formula; symmetry; system; method; remark; result
CsCl-type LuPd; -; (001) top surface, current in that plane and perpendicular to [100], single crystal with fully diffuse surfaces; r²SCAN + a Boltzmann size-effect model; "not checked against measurements; its bulk resistivity comes from a calculation that missed its lab check"; "295 K resistivity of a square nanowire, 5 nm × 5 nm cross-section 17.3 uOhm cm; 295 K resistivity of a square nanowire, 10 nm × 10 nm cross-section 12.7 uOhm cm; 295 K resistivity of a square nanowire, 20 nm × 20 nm cross-section 10.2 uOhm cm"
LiPt; P-6m2, no. 187; averaged over orientations, single crystal with fully diffuse surfaces; r²SCAN+SOC + a Boltzmann size-effect model; "not checked against measurements; its bulk resistivity comes from a calculation that missed its lab check"; "295 K resistivity of a square nanowire, 5 nm × 5 nm cross-section 46.5 uOhm cm; 295 K resistivity of a square nanowire, 10 nm × 10 nm cross-section 27.1 uOhm cm; 295 K resistivity of a square nanowire, 20 nm × 20 nm cross-section 17.3 uOhm cm; 295 K resistivity of a square nanowire, 50 nm × 50 nm cross-section 11.3 uOhm cm"